Calculated properties

According to MS1, SnPb2STe2 [#12] (C2/m-ordered) (remark: doubtful: it includes the strain energy of another functional's geometry) has an enthalpy of formation of -0.33 eV per atom.